[r2SCAN] HgZnSSe [Pmm2], phosphorus substituting for selenium, 1 in 8: calculated largest energy gap near the Fermi level = 0.510 eV, calculated energy separation between the highest filled and lowest empty states = 0.000 eV
[LDA] Al2TeSe, sheet (remark: doubtful): hole effective mass (harmonic mean over directions) = 0.260 m0
[LDA] CaBGeP [P4/nmm], (100) surface, 6.0 Å film: calculated band-gap energy = 0.00 eV
[PBEsol] Ba3SrCo4O12 [Pm]: formation energy per atom = -1.92 eV atom⁻¹